| crystal | space group | method | result |
|---|---|---|---|
| Cs2Al2Si3O10 | Fdd2 | r2SCAN | c-axis hole effective mass 1.9 m0; hole effective mass along the b axis 12 m0; effective mass of holes in the a direction 14 m0 |
| triclinic C12H9ClN2O2Ru | P-1 | r2SCAN+rVV10 | m*h (21° off [10−1]) 20 m0; m*h (15° off [101]) 39 m0 |